Calculated properties

According to r²SCAN, orthorhombic Pd₃PtSn (Pnma) has a per-atom electron population of the occupied Sn(5p) states of 2.4 and a band center ε_5p − E_F of occupied Sn states of -4.39 eV. According to r²SCAN, tetragonal AuLaNiSn₂ (P4/nmm) has a per-atom electron population of the occupied La(5d) states of 2.3, a band center ε_5d − E_F of occupied La states of -2.41 eV, a per-atom electron population of the occupied La(4f) states of 0.2, a band center ε_4f − E_F of occupied La states of -1.68 eV, a per-atom electron population of the occupied Ni(3d) states of 8.9 and a band center ε_3d − E_F of occupied Ni states of -1.95 eV. At the r²SCAN+rVV10 level, rock-salt yttrium monobismuthide shows a per-atom electron population of the occupied Y(4d) states of 1.9, a per-atom electron population of the occupied Bi(6s) states of 1.6, a band center ε_6s − E_F of occupied Bi states of -10.85 eV, a per-atom electron population of the occupied Bi(6p) states of 3.9 and a band center ε_6p − E_F of occupied Bi states of -2.33 eV. At the r²SCAN level, LaAu2In3 (C2/m) shows a per-atom electron population of the occupied In(5s) states of 1.2, a band center ε_5s − E_F of occupied In states of -5.53 eV, a per-atom electron population of the occupied In(5p) states of 2.1 and a band center ε_5p − E_F of occupied In states of -3.11 eV.